Computed values

1. gas-phase insertion ScCp2Cl + SiF2 → Sc(SiClF2)Cp2: ωB97X-D3(BJ) (remark: the bond is only partly broken in the product) reaction entropy at 298 K and 1 bar -179.9 J/(mol K), zero-point contribution to the reaction enthalpy 6.9 kJ/mol